compound, symmetry, system, theory, remark, (V_alloy − V_host) per Sc atom [Å3]
InP, "F-43m, cubic", "ordered alloy with Sc substituting for 1 of 8 In atoms, neutral In7ScP8 supercell, space group F-43m", r2SCAN meta-GGA, good to about 1 Å³, 1.1